DFT results

Fe on Ga's site with added H near the interface of amorphous Al2O3 on amorphous InGaZnO4, 2.3 Å into the amorphous InGaZnO4 from interface 1 by HSE06 hybrid DFT (remark: one site in one model; shallow levels aren't counted) -> stable defect charge at EF − EV = 0, with EV that of a-InGaZnO4 2 e, equilibrium charge state at EF = EC in a-InGaZnO4 1 e
V_O near the a-SiO2/a-InGaZnO4 interface, model 2, 0.4 Å into the a-SiO2 from interface 1 by TASK (remark: one site in one model; shallow levels aren't counted; includes a wider rearrangement of the stack) -> stable defect charge at EF − EV = 0, with EV that of a-InGaZnO4 2 e, equilibrium charge state at EF = EC in a-InGaZnO4 0.00 e